Calculated properties

ordered Ga₀.₅Al₀.₅N (#156) | HSE06@PBE | computed band gap: 4.20 eV
rubidium trisulfide(100) surface (#36), 14.7 Å film | HSE06@PBE | computed band gap: 2.44 eV